First-principles data

Compound	Symmetry	System	Functional	Remark	Result	experiment
HfNb3CN2	C2, #5	niobium-site molybdenum (site 3 of 3), 1 in 15	optB88-vdW	-	density of states within about 0.4 eV of the Fermi energy 0.416 states/eV per atom	-
SrRuO3	I4/mcm	-	DFT-PBEsol	-	density of states within about 0.4 eV of the Fermi energy 0.581 states/eV per atom; spin polarization P close to the Fermi level -15.87 %; maximum site-projected spin moment 0.929 Bohr magnetons	SrRuO3 (perovskite, Pnma): ordered moment = 1.4 μB (for Ru, neutron diffraction)
PtAg3HgCu3	Pmmm, #47	-	DFT-r2SCAN	-	density of states within about 0.4 eV of the Fermi energy 0.262 states/eV per atom	-
Hf6VBi2	P31m	Sn substituting for Bi, 1 in 6	DFT-HSE06	-	density of states within about 0.4 eV of the Fermi energy 0.581 states/eV per atom	-
gamma′-Pt3Al	-	-	DFT-HSE06	-	density of states within about 0.4 eV of the Fermi energy 0.502 states/eV per atom	-
PtFe5	P-1, #2	-	DFT-PBEsol	-	density of states within about 0.4 eV of the Fermi energy 0.838 states/eV per atom; spin polarization P close to the Fermi level -22.56 %; maximum site-projected spin moment 2.707 Bohr magnetons	-
Zr4Co7Ge6	Im-3m, #229	zirconium-site strontium, 1 in 8	DFT-PBEsol	doubtful: the average over energy may be far from the value at the Fermi level itself, and can even change the other way	density of states within about 0.4 eV of the Fermi energy 0.514 states/eV per atom	-
Al8C3N4	R-3m	B substituting for C (6-fold site), 16.7% B	vdW-DF3-opt2	-	density of states within about 0.4 eV of the Fermi energy 0.106 states/eV per atom	-
Hf5Ru6Sn	Immm, #71	-	DFT-r2SCAN	-	density of states within about 0.4 eV of the Fermi energy 0.150 states/eV per atom	-
Hf2ZrNi2Si3	C2/m	Ag substituting for Ni (site 1 of 2), 1 in 12	HSE12s	-	density of states within about 0.4 eV of the Fermi energy 0.363 states/eV per atom	-
Ag3SiTe4	I-42m, #121	tellurium-site iodine, 1 in 16	HSE03	-	density of states within about 0.4 eV of the Fermi energy 0.441 states/eV per atom	-
Y2BiO2	I4/mmm	N substituting for O, 1 in 10	DFT (LDA)	doubtful	density of states within about 0.4 eV of the Fermi energy 0.147 states/eV per atom	-
Ti3AlN2	P63/mmc	neutral N vacancy, 48-atom cell	r²SCAN+rVV10	-	density of states within about 0.4 eV of the Fermi energy 0.450 states/eV per atom	-
Sc3Hf2ZrIr6	Cmmm	-	DFT (LDA)	-	density of states within about 0.4 eV of the Fermi energy 0.585 states/eV per atom	-
Mn5B2Ge	I4/mcm	-	SCAN+rVV10	-	density of states within about 0.4 eV of the Fermi energy 0.494 states/eV per atom; spin polarization P close to the Fermi level 19.17 %; maximum site-projected spin moment 2.827 Bohr magnetons	-
SrMgPd5P2	P4/mmm, #123	phosphorus-site selenium, 1 in 8	optPBE-vdW	-	density of states within about 0.4 eV of the Fermi energy 0.376 states/eV per atom	-
Hf2CSe	P6_3/mmc, #194	-	AM05	-	density of states within about 0.4 eV of the Fermi energy 0.213 states/eV per atom	-
Pd5Ge	C2/m, #12	-	SOGGA	-	density of states within about 0.4 eV of the Fermi energy 0.773 states/eV per atom	-
Pd2BiO4	P-1, #2	palladium-site platinum (site 3 of 4), 1 in 8	DFT (LDA)	-	density of states within about 0.4 eV of the Fermi energy 0.256 states/eV per atom	-
Hf6VC7	C2/m, #12	neutral carbon-site vacancy (site 2 of 4), 42-atom cell	DFT-PBEsol	-	density of states within about 0.4 eV of the Fermi energy 0.233 states/eV per atom	-
UCo2Ge2	I4/mmm, #139	-	DFT-PBEsol	-	density of states within about 0.4 eV of the Fermi energy 1.716 states/eV per atom; spin polarization P close to the Fermi level 57.53 %; maximum site-projected spin moment 1.534 Bohr magnetons	-
Ti4CoZn3	P4/mmm	-	DFT-PBEsol	-	density of states within about 0.4 eV of the Fermi energy 0.912 states/eV per atom	-
Sr4Zn	Pm-3m, #221	neutral strontium-site vacancy (12-fold site), 35-atom cell	DFT (LDA)	-	density of states within about 0.4 eV of the Fermi energy 0.985 states/eV per atom	-
WNi6Ga	P4/mmm	-	DFT-r2SCAN	-	density of states within about 0.4 eV of the Fermi energy 0.708 states/eV per atom	-